DFT results

HfTiNbPd [P4mm]
functional: r2SCAN+D3(BJ)-ATM
electronic density of states near the Fermi level (within about 0.2 eV): 0.831 states/eV per atom
mean Fermi velocity ⟨v$_F$⟩: 4.026 10⁵ m/s